According to CCSD(T)//ωB97X-D3(BJ), gaseous LaO(OH) (name: hydroxooxolanthanum) (remark: not checked against measurements) has a vertical ionization energy of 8.60 eV, an ionization energy (adiabatic) of 8.30 eV, an EA_vert of 0.66 eV, an EA (adiabatic) of 0.66 eV and an E(neutral) − E(anion) at the anion's equilibrium geometry of 0.77 eV.

According to r²SCAN+rVV10//rev-vdW-DF2, the reaction Ru(cod)(CO)3(g) + 11 O2(g) → Ru(s) + 8 CO2(g) + 3 CO(g) + 6 H2O(g) (cod: 1,5-cyclooctadiene) (remark: this method missed its lab check, putting depositions too far uphill) has a reaction energy (electronic) of -42.50 eV, a ΔG at 200 °C with each gas at 1 bar of -45.86 eV, a ΔG at 300 °C with each gas at 1 bar of -46.56 eV and a ΔG at 400 °C with each gas at 1 bar of -47.27 eV.

At the r2SCAN level, an O atom (neighbours In at 2.08 Å (which has 6 O), In at 2.10 Å (5 O), In at 2.23 Å (3 O); 2.43 Å from the defect) at an O vacancy holding one H (charge -1; as H on metal; the missing O was bonded to 3 In; nearest metals In at 1.5 Å, In at 2.1 Å, In at 2.4 Å, Zn at 2.4 Å and In at 3.6 Å) in amorphous In-Zn oxide (In:Zn = 2:1) (remark: not checked against measurements; a learned potential made the glass; it may ionize in a larger cell; metals trap two of the electrons, and in HSE06 such forms are almost never as stable as charge +1; includes a lasting rearrangement of the glass; without the cell's charged background, about 0.2 eV higher per unit of positive charge; with the core hole its sign may differ) shows an O 1s XPS binding energy shift (initial-state approximation) referenced to the mean of all O sites in the defect-free film of -0.43 eV and an initial-state contribution to the O 1s binding energy shift, referenced to the same atom with no defect present of -0.54 eV.

At the ωB97M-V//ωB97X-D3(BJ) level, the gas-phase dissociative ionization e⁻ + AsH2(vinyl) → AsH2 + C2H3⁺ + 2 e⁻ (remark: not checked against measurements) shows a thermodynamic threshold (T = 0 K) of 11.48 eV.